Computed values

Within HSE, an interstitial silicon atom in zinc-blende boron phosphide (F4̄3m) is found to have a nearest-neighbour Si–B distance, charge state +1 of 1.87 angstrom and a nearest-neighbour Si–B distance, charge state 0 of 1.87 angstrom.